First-principles data

r2SCAN+rVV10 gives Sn2ZnPt2Mg in No. 115 a density of 9.96 g/cm³, an energy above competing phases of 17 meV/atom, a cohesive energy of 4.38 eV/atom and a states at Fermi level of 0.37 per eV per atom.
r2SCAN gives FeSbO4 in Cmmm a density of 6.03 g/cm³ and a cohesive energy of 4.69 eV/atom. As measured, FeSbO4 (rutile, P42/mnm) has a density of 6 g/cm³ (powder).